Computed values

B3LYP-D4/C-PCM predicts that the second transition state for cleavage of the W–O bond in the WO3 cluster model WO2(OH)-OWO2OH by HF2⁻ in water (6 further explicit waters, etchant at 1 mol/L, a path on which the metal first binds the new group; at this point: W-F forms and H transfer) has a d(W–O) for the bond to the leaving group of 1.896 Å, an imaginary-mode frequency νi (magnitude) of 86 cm-1, a W-F distance (forming bond) of 2.971 Å and an angle between the forming bond and the leaving-group bond of 72 deg. B3LYP-D4/C-PCM predicts that the second intermediate in the F⁻-mediated aqueous cleavage of the W-O bond of the WO3 model cluster WO2(OH)-OWO2OH (4 further explicit waters, etchant at 1 mol/L, a path on which the metal first binds the new group; at this point: with the bond whole and a new group other than water on the metal) has a d(W–O) for the bond to the leaving group of 2.174 Å, a d(W–F) of the new bond of 1.958 Å and an angle subtended at the central atom by the added group and the leaving group of 79 deg. ωB97X-D3(BJ) predicts that gaseous WOCl4(py)⁺ (doublet, cation of: tetrachlorooxo(pyridine)tungsten) has an interatomic distance d(W-O) of 1.664 Å, a shortest center-to-ligand W-Cl distance of 2.227 Å, a maximum W–Cl distance (central atom to ligand) of 2.591 Å, an interatomic distance d(W-N) of 2.232 Å, a smallest Cl–W–Cl valence angle of 62 deg and a max. bond angle Cl-W-Cl of 152 deg. ωB97X-D3(BJ) predicts that the reaction of W(CH3O)Cl4 with CH3OH to form W(CH3O)2Cl3 and HCl in the gas phase has a distance between the newly bonded W and O atoms in the first product of 1.82 Å, a Mayer bond order of the first product's new tungsten–oxygen bond of 1.25, a net atomic charge of W in the first product by Hirshfeld partitioning of 0.64 e, a length of the newly formed H–Cl bond in the second product of 1.28 Å and a BO_Mayer(H–Cl) of the new bond in product 2 of 0.99.